monoclinic P21/c phase of HfO₂ with 6.25 cat.% Sn and an uncompensated O-vacancy site fraction of 1.56%, cell and ions relaxed to zero stress, single Hf₃₀Sn₂O₆₃ SQS cell by r2SCAN+rVV10 -> mean Bader charge of Sn 2.04 e, mean Bader charge of Hf 2.72 e, mean Bader charge of O -1.36 e
tetragonal P42/nmc ZrO₂ with Sn substituting 12.5% of the cations, cell and ions relaxed to zero stress, single Zr₂₈Sn₄O₆₄ SQS cell by r2SCAN+rVV10 -> mean Bader charge of Sn 2.59 e, mean Bader charge of Zr 2.70 e, mean Bader charge of O -1.34 e
polar orthorhombic (Pca21) HfO2 with Sn on 12.5% of the cation sites, stress-free, one quasi-random Hf28Sn4O64 cell by r2SCAN+rVV10 -> mean Bader charge of Sn 2.60 e, mean Bader charge of Hf 2.73 e, mean Bader charge of O -1.36 e
P21/c HfO₂ with 6.25% of the cations replaced by Sn, lattice-matched to the polar phase's (111) plane under +2% biaxial strain, own minimum-energy orientation, cation disorder from a single Hf₃₀Sn₂O₆₄ SQS by r2SCAN+rVV10 -> mean Bader charge of Sn 2.61 e, mean Bader charge of Hf 2.72 e, mean Bader charge of O -1.36 e